Calculated properties

SnSi4C5 [R3m, #160] by PBE+D3(BJ) (remark: doubtful: it includes the strain energy of another functional's geometry) -> heat of formation 0.03 eV atom⁻¹